Simulation summary

Within HSE06+D3(BJ), ordered Al0.25Ga0.75Te0.25Se0.5S0.25 (Pm, monoclinic) is found to have a calculated VBM–CBM gap of 1.40 eV.

ZnY6GeN8 (P-42m, tetragonal) was studied in DFT (PBEsol), where its frequency of the lowest Γ-point optical mode (negative values denote imaginary frequencies) equals 85.40 1/cm, its mean κ_lat (T = 300 K) equals 5.112 W/mK, its κph(300 K) perpendicular to the c axis equals 5.492 W/mK, its lattice thermal conductivity in the c direction at room temperature equals 4.351 W/mK and its lattice thermal conductivity (κxx + κyy + κzz)/3 at room temperature with one isotope per element equals 5.136 W/mK.

Within r2SCAN+rVV10, Zn2Ag2Sr (I4/mmm, tetragonal) is found to have an average DOS within approximately ±0.2 eV of the Fermi level of 0.445 states/eV per atom.

Within HISS, ordered AgBiSe0.5Te1.5 (C2/m, monoclinic) is found to have a V/N of 28.9 Å^3/atom.